When Cu6PdLi (P4/mmm, no. 123) is calculated with r2SCAN, the net magnetic moment is 0.0 μB/atom.